{"formula": "tetragonal copper(II) oxide (CuO)", "sg": "P42/mmc, tetragonal", "case": "O-site As (AsO), 1-in-16 replacement", "xc": "DFT (PBEsol)", "length of lattice vector a [Å]": 2.945, "lattice parameter c [Å]": 5.148, "average bond length at the dopant site (4 nearest neighbors) [Å]": 2.246, "relative change in mean atomic volume [%]": 4.273}
{"formula": "AuAg7", "sg": "Pmm2", "xc": "DFT (PBEsol)", "length of lattice vector a [Å]": 2.846, "unit cell dimension b [Å]": 4.713, "lattice parameter c [Å]": 9.956}